Calculated properties

Formula & Space group & Method & Result \\
\hline
VGe₂ & #70 & r2SCAN meta-GGA & N(E) within ~0.4 eV of EF 0.502 states/eV per atom \\
Ru₂Co₂Ni₅ & #12 & r2SCAN meta-GGA & magnetization M 0.92 Bohr magnetons per atom \\